Simulation summary

## IrAl (Pm-3m), Li diffusing by the vacancy mechanism, on Al's site, paired with a vacancy of Al
RPBE on r²SCAN geometries results
remark: the same calculation in r2SCAN missed its lab check; may not be converged with the cell's size; an upper bound
activation energy of diffusion at a fixed vacancy concentration: 2.62 eV

## MoN (molybdenum mononitride) (Pnma), Pt diffusing by the vacancy mechanism, on Mo's site, paired with a vacancy of Mo, axes b < c < a
RPBE on r²SCAN geometries results
remark: the same calculation in r2SCAN missed its lab check; the perfect host can distort, which makes this less sure; a structure wasn't relaxed in its final electronic state
activation energy of diffusion at a fixed vacancy concentration: 2.02 eV

## RhAl (Pm-3m), Bi migration by the vacancy mechanism, on Al's site, paired with a vacancy of Al
PBEsol on r²SCAN geometries results
remark: the same calculation in r2SCAN missed its lab check; an upper bound
activation energy of diffusion at a fixed vacancy concentration: 1.41 eV

## TiSi2 (titanium disilicide) (Fddd), Y diffusing by the vacancy mechanism, on Ti's site, paired with a vacancy of Ti, axes a < b < c
optB86b-vdW on r²SCAN geometries results
remark: the same calculation in r2SCAN missed its lab check; an upper bound
activation energy of diffusion at a fixed vacancy concentration: 3.43 eV

## HfC (hafnium carbide) (Fm-3m), Mg diffusing by the vacancy mechanism, on Hf's site, paired with a vacancy of Hf
optB86b-vdW on r²SCAN geometries results
remark: the same calculation in r2SCAN missed its lab check; a lower path may be missing
activation energy of diffusion at a fixed vacancy concentration: 3.37 eV

## HfN (hafnium nitride) (Fm-3m), Nb diffusing by the vacancy mechanism, on Hf's site, paired with a vacancy of Hf
PBEsol on r²SCAN geometries results
remark: the same calculation in r2SCAN missed its lab check
activation energy of diffusion at a fixed vacancy concentration: 4.71 eV

## RuAl (ruthenium aluminide) (Pm-3m), Be diffusing by the vacancy mechanism, on Ru's site, paired with a vacancy of Ru
DFT (r2SCAN) results
remark: this method missed its lab check; an upper bound
activation energy of diffusion at a fixed vacancy concentration: 2.10 eV

## IrO2 (P42/mnm), Be migration by the vacancy mechanism, on Ir's site, paired with a vacancy of Ir
DFT (r2SCAN) results
remark: this method missed its lab check; a structure wasn't relaxed in its final electronic state; a lower path may be missing
activation energy of diffusion at a fixed vacancy concentration: 3.74 eV

## IrSi (iridium monosilicide) (Pnma), Pd diffusing by the vacancy mechanism, on Si's site, paired with a vacancy of Si, axes b < a < c
optB86b-vdW on r²SCAN geometries results
remark: the same calculation in r2SCAN missed its lab check; an upper bound
activation energy of diffusion at a fixed vacancy concentration: 0.34 eV

## V2AlC (vanadium aluminum carbide) (P63/mmc), Rh diffusing by the vacancy mechanism, on Al's site, paired with a vacancy of Al
optB86b-vdW on r²SCAN geometries results
remark: the same calculation in r2SCAN missed its lab check
activation energy of diffusion at a fixed vacancy concentration: 1.00 eV

## NiSi2 (nickel disilicide) (Fm-3m), Ag diffusing by the vacancy mechanism, on Si's site, paired with a vacancy of Si
RPBE on r²SCAN geometries results
remark: the same calculation in r2SCAN missed its lab check; an upper bound
activation energy of diffusion at a fixed vacancy concentration: 1.37 eV

## NbAl3 (niobium trialuminide) (I4/mmm), Ag diffusing by the vacancy mechanism, on Al's site, paired with a vacancy of Al
DFT (r2SCAN) results
remark: this method missed its lab check
activation energy of diffusion at a fixed vacancy concentration: 1.67 eV

## NbSi2 (P6222), La migration by the vacancy mechanism, on Si's site, paired with a vacancy of Si
optB86b-vdW on r²SCAN geometries results
remark: the same calculation in r2SCAN missed its lab check
activation energy of diffusion at a fixed vacancy concentration: -0.17 eV

## TaN (tantalum nitride) (P-62m), Bi diffusing by the vacancy mechanism, on Ta's site, paired with a vacancy of Ta
optB86b-vdW on r²SCAN geometries results
remark: the same calculation in r2SCAN missed its lab check; may not be converged with the cell's size
activation energy of diffusion at a fixed vacancy concentration: 4.65 eV

## Ni2Si (dinickel silicide) (Pnma), Ru diffusing by the vacancy mechanism, on Ni's site, paired with a vacancy of Ni, axes b < a < c
DFT (r2SCAN) results
remark: this method missed its lab check
activation energy of diffusion at a fixed vacancy concentration: 1.35 eV

## TaSi2 (tantalum disilicide) (P6222), K diffusing by the vacancy mechanism, on Si's site, paired with a vacancy of Si
PBEsol on r²SCAN geometries results
remark: the same calculation in r2SCAN missed its lab check
activation energy of diffusion at a fixed vacancy concentration: 0.60 eV

## TaB2 (P6/mmm), V migration by the vacancy mechanism, on Ta's site, paired with a vacancy of Ta
RPBE on r²SCAN geometries results
remark: the same calculation in r2SCAN missed its lab check
activation energy of diffusion at a fixed vacancy concentration: 5.44 eV

## ScAl (Pm-3m), Ta diffusing by the vacancy mechanism, on Al's site, paired with a vacancy of Al
PBEsol on r²SCAN geometries results
remark: the same calculation in r2SCAN missed its lab check; the whole cell distorts, so it may depend on the cell's size; an upper bound
activation energy of diffusion at a fixed vacancy concentration: 2.87 eV

## CuAl2 (copper dialuminide) (I4/mcm), Ir diffusing by the vacancy mechanism, starting from Ir on Al's site and a vacancy of Al, whose lowest pair has Ir moved to Cu's site
PBEsol on r²SCAN geometries results
remark: the same calculation in r2SCAN missed its lab check; a lower, disordered structure isn't counted
activation energy of diffusion at a fixed vacancy concentration: 0.79 eV

## ZrSi2 (zirconium disilicide) (Cmcm), K diffusing by the vacancy mechanism, on Si's site, paired with a vacancy of Si, axes c < a < b
optB86b-vdW on r²SCAN geometries results
remark: the same calculation in r2SCAN missed its lab check
activation energy of diffusion at a fixed vacancy concentration: 0.73 eV

## Mo3Al (Pm-3n), In diffusing by the vacancy mechanism, on Mo's site, paired with a vacancy of Mo
DFT (r2SCAN) results
remark: this method missed its lab check; an upper bound
activation energy of diffusion at a fixed vacancy concentration: 2.50 eV

## Nb4N3 (I4/mmm), Fe diffusing by the vacancy mechanism, on Nb's site, paired with a vacancy of Nb
PBEsol on r²SCAN geometries results
remark: the same calculation in r2SCAN missed its lab check
activation energy of diffusion at a fixed vacancy concentration: 3.15 eV

## Mo2C (Pbcn), Re migration by the vacancy mechanism, on Mo's site, paired with a vacancy of Mo, axes a < c < b
PBEsol on r²SCAN geometries results
remark: the same calculation in r2SCAN missed its lab check
activation energy of diffusion at a fixed vacancy concentration: 2.67 eV

## VN (vanadium nitride) (P-6m2), Bi diffusing by the vacancy mechanism, on N's site, paired with a vacancy of N
RPBE on r²SCAN geometries results
remark: the same calculation in r2SCAN missed its lab check; a structure wasn't relaxed in its final electronic state; an upper bound
activation energy of diffusion at a fixed vacancy concentration: 2.95 eV